Calculated properties

At the level of a collision-limit estimate on ωB97M-V//PBE0-D3(BJ), the gas-phase reaction Mo(CO)5(NMe3) → Mo(CO)4(NMe3) + CO (remark: not checked against measurements) shows a log10 of an upper bound on the high-pressure rate constant in s⁻¹ (200 °C) of 2.8.

According to B3LYP-D4/C-PCM, the first transition state in the aqueous oxidation of the Ge-Ge bond of Ge(OH)2F-GeH3 (a cluster model of germanium) by HO2⁻ (3 further explicit waters, etchant at 1 mol/L, multistep oxidation; at this point: Ge-O forms) has a Ge-Ge distance (bond to the leaving group) of 2.439 Å, a magnitude of the imaginary frequency of 30 cm-1, a Ge-O distance (forming bond) of 2.975 Å and an angle between the forming bond and the bond to the leaving group of 78 degrees.

At the GGA-PBEsol level, zinc blende AlN with C on 4.17% of the anion sites and O on 4.17% of the anion sites (supercell of Al48C2N44O2, σij = 0 for all components) (remark: the same calculation in HSE06 missed its lab check) shows a theoretical band gap (counting any defect levels) of 2.4 eV.

At the transition-state theory on r2SCAN+rVV10 level, the etch step (*Ge)SiH2F + HCl(g) → *GeH + SiH2ClF(g) (HCl breaking the last Si-Ge back bond) on Ge(111), with one H on each top Ge atom (1.25 nm² cell) (remark: this method missed its lab check on barriers) shows a log10 of the rate of crossing the barrier in s⁻¹ (from the gas at 1 Torr, per free site, 25 °C) of -12.6, a log10 of the rate of crossing the barrier in s⁻¹ (from the gas at 1 Torr, per free site, 250 °C) of -6.2, a log10 of the rate of crossing the barrier in s⁻¹ (from the gas at 1 Torr, per free site, 600 °C) of -2.7, a log10 of the rate constant of crossing the barrier in s⁻¹ (from the adsorbed state, 25 °C) of -6.6 and a log10 of the rate constant of crossing the barrier in s⁻¹ (from the adsorbed state, 250 °C) of 1.0.

According to r2SCAN with a full core hole, an O atom (of a hydroxyl; neighbours Zn at 1.99 Å (which has 4 O), Zn at 2.04 Å (4 O), Zn at 2.16 Å (5 O); H at 1.024 Å; 1.02 Å from the defect) at interstitial H (charge +1; as a hydroxyl; nearest metals Zn at 2.2 Å, Zn at 2.4 Å, Zn at 2.5 Å, Zn at 2.6 Å and Zn at 3.0 Å) in amorphous InZnO_x (In/Zn = 1/5) (remark: such values missed their lab check; a learned potential made the glass; includes a lasting rearrangement of the glass) has a shift of the onset of the O K-edge absorption (relative to the same atom without the defect) of 1.41 eV and a shift of the centroid of the O K-edge absorption (relative to the same atom without the defect) of 1.19 eV.

According to rev-vdW-DF2, the band of the Si-O stretch of O bonded to Hf and Si (mixed with the Si-O stretch of OH bonded to Si; the lower in wavenumber of 2 such; 4 modes per cell) at the reacting site after the step O-H* + (O)2Hf(C5H5)(NMe2)* → (O)3Hf(C5H5)* + HNMe2 (earlier: HfCp(NMe2)3 binds at O-H and loses NMe2 as HNMe2, then the grafted group loses NMe2 as HNMe2 to another O-H) on SiO2 (amorphous, surface OH: 4.1 nm⁻²) (1.5 nm² supercell) (remark: one small patch, and a learned potential made the glass; the product may have lower forms) has a mean length of the stretching bonds of 1.629 Å.

According to DLPNO-CCSD(T)/CBS//B3LYP-D4 plus ωB97M-V/SMD solvation with no outer waters and a literature proton hydration energy, the formation of the [Au(NO3)(OH)]⁻ anion by H⁺ release from aqueous [Au(NO3)(H2O)] (ligand, in any protonation state: nitrate) (remark: the same calculation in ωB97M-V/SMD missed its lab check; the method's mean absolute error on like measurements is 4.4 log units) has a pKa at 25 °C of 4.3.

At the HSE level, a complex of Al incorporated on the Zr sublattice and N incorporated on the O sublattice in m-zirconium dioxide (charge +3, spin 1/2, on the O site with 3 Zr at a mean 2.09 Å, about C1 symmetry, nucleus: N with 2 O at 1.30 to 1.35 Å, 1 Al at 1.92 Å and 1 Zr at 2.86 Å, part of the defect and with the most spin) shows an isotropic ¹⁴N hyperfine coupling a of 40.3 MHz, an axial ¹⁴N hyperfine coupling b (A∥ = a + 2b) of 34.1 MHz, a quadrupole coupling eQVzz/h of ¹⁴N of 4.73 MHz, a field-gradient asymmetry η of 0.40, a net spin on the atom (in its Voronoi cell) of 0.563 electrons and a net s spin on the atom (in its PAW sphere) of 0.021 electrons.

According to rev-vdW-DF2, the band of the bend of OH bonded to two Al (the highest in wavenumber of 3 such; one mode per cell) at the reacting site after the step O-SiMe3* + Al2Me6 → O-Al2Me5* + SiMe4 (earlier: SiMe3(NMe2) binds at O-H and loses NMe2 as HNMe2) on hydroxylated alpha-Al2O3 (0001) carrying 15.3 × 10¹⁴ bridging OH/cm² (1.4 nm² supercell) (remark: such values missed their lab check in r2SCAN+rVV10; the product may have lower forms) has a harmonic wavenumber of 1013 cm-1.

According to PBEsol ΔSCF on r2SCAN+rVV10 geometries, a surface Ti atom (bonded to 5 N, and to C of the adsorbate; 0.1 Å below the adsorbate-free surface's top heavy atom; one of 2 alike) beside intact adsorbed BMe3 on clean TiN(100) (adsorbate coverage of 0.86 per nm²) (remark: its lab check passed, but had no case like this) has a core-level Ti 2p3/2 binding-energy shift (relative to the substrate's own line) of 0.04 eV.

According to rev-vdW-DF2, subsurface interstitial O under the Si-terminated C49-TiSi2(021) surface (axes a < c < b, 1.2 O atoms/nm², most stable site 2.37 to 4.73 Å deep) (remark: the real surface would probably be partly covered by its own adatoms) has a height of O above the clean surface's top atoms of -3.74 Å, a distance from O to the nearest Si of 1.70 Å, a distance from O to the nearest Ti of 2.08 Å and a Bader charge of O of -1.65 e.

According to HSE06 on r2SCAN geometries, an O atom (bonded to 1 In and 2 Ga; to 2 In and 2 Ga without the defect; 3.39 Å from the defect) at interstitial H (charge +1; as a hydroxyl; nearest metals Ga at 2.3 Å, In at 2.6 Å, In at 2.7 Å, In at 2.9 Å and In at 2.9 Å) in amorphous oxide with a metal composition of In:Ga:Zn = 2:3:1 (remark: such values missed their lab check; a learned potential made the glass; the sign means little, as η is near 1) has a quadrupole coupling C_Q of ¹⁷O of 4.55 MHz.